BiO$_9$Ta$_3$ (Pnma, no. 62)
functional: r2SCAN
bulk modulus: 160 GPa

I$_{10}$La$_6$Pt (P-1, no. 2)
functional: HSE06
calculated band gap: 0.5 eV

B$_3$In$_2$O$_9$Tl (P-3c1, no. 165)
functional: r2SCAN+rVV10
density: 6.30 g/cm³
energy above competing phases: -1 meV/atom
cohesive energy: 5.59 eV/atom

InK$_2$Pt$_2$ (C2/c, no. 15)
functional: r2SCAN+rVV10
density: 7.37 g/cm³
energy above competing phases: 45 meV/atom
cohesive energy: 3.64 eV/atom
states at Fermi level: 0.33 per eV per atom

Co$_2$GeTeTi$_2$ (P-4m2, no. 115), (1 0 0) surface, no spin
functional: r2SCAN
remark: may be polar
surface energy: 1.9 J/m2

SrO$_2$ (strontium dioxide) (I4/mmm, no. 139), compare: structure
functional: PBEsol against the same structure relaxed again
energy in PBEsol above the lower structure in its try's report: 25 meV per atom

Cd$_4$Hf$_6$N$_3$Tl$_2$ (C2/m, no. 12)
functional: LDA
magnetic moment: 0.0 μB/atom

Be$_3$Cd$_4$S$_8$Zn (P1, no. 1)
functional: G0W0 with spin-orbit coupling
calculated band gap: 3.8 eV

Co8Ga7Ge5 (P3m1)
functional: r2SCAN
formation energy: -0.1 eV/atom

H$_2$MgO$_4$Sn (Pm, no. 6)
functional: r2SCAN+rVV10
volume: 10 Å³/atom

Cr$_3$Ge$_4$Mo (R3, no. 146)
functional: PBEsol
formation energy: -0.1 eV/atom

CoSi$_3$Tb (I4mm, no. 107), (1 1 0) surface, no spin
functional: r2SCAN
work function: 4.2 eV

HfNORb (R3m, no. 160)
functional: r2SCAN+rVV10
volume: 15 Å³/atom

N$_2$TiW (P6$_3$/mmc, no. 194)
functional: r2SCAN
formation energy: -1.1 eV/atom

O$_{40}$Ru$_{12}$Sr$_7$ (P-1, no. 2)
functional: HSE06
calculated least direct gap: 1.87 eV

Bi$_3$FO$_4$ (I23, no. 197)
functional: r2SCAN
bulk modulus: 45 GPa

TaSe$_3$ (tantalum triselenide) (P2$_1$/m, no. 11)
functional: r2SCAN+D4
bulk modulus: 41 GPa

GaGeS$_2$ (P-3m1, no. 164)
functional: r2SCAN
electronic permittivity by r2SCAN: 9.03

LiTaTe$_2$ (P6$_3$/mmc, no. 194)
functional: r2SCAN+rVV10
shear modulus: 39 GPa
Young's modulus: 95 GPa

GeTeY (P-3m1, no. 164)
functional: r2SCAN+rVV10
volume: 29 Å³/atom

HfMo2O8 (P63/m)
functional: HSE06
calculated band gap: 5.1 eV

Ni$_3$Zn (Pm-3m, no. 221), (2 2 1) surface
functional: r2SCAN
surface energy: 2.1 J/m2

BrC$_6$S$_2$Sc$_6$Ta$_3$ (P-3m1, no. 164)
functional: r2SCAN
share of the equilibrium shape on its main form of face: 74 %
formation energy of a 5 nm particle: -1.105 eV per atom
sphericity of the equilibrium shape: 0.57

GaAl3Sb3As (Pmn21)
functional: r2SCAN+rVV10
formation energy: -0.3 eV/atom